First-principles data

formula & symmetry & system & functional & remark & result \\
\hline
Cu2HgSiSe4 & Pmn2_1 & Bi_Cu, substituted fraction x = 1/8 & optB86b-vdW & doubtful: it includes the strain energy of another functional's geometry & energy of substitution 1.69 eV \\
YBiO4 & I4_1/amd & - & DFT (PBEsol) & - & electron band mass 0.22 m0 \\
Mo3PdSe8 & R-3 & - & hybrid DFT (HSE06) & - & DOS near E_F (about ±0.4 eV) 0.178 states/eV per atom; electron spin polarization in an energy window around E_F -72.70 %; largest on-site spin moment 1.780 μB; excess enthalpy over a mechanical mixture of Pa-3 PdSe2 and Pa-3 MoSe2 -0.838 meV/atom \\
3R-AgInO2 & - & Cr_In, substituted fraction x = 1/7 & hybrid DFT (HSE06) & doubtful: it includes the strain energy of another functional's geometry & energy of substitution -1.60 eV \\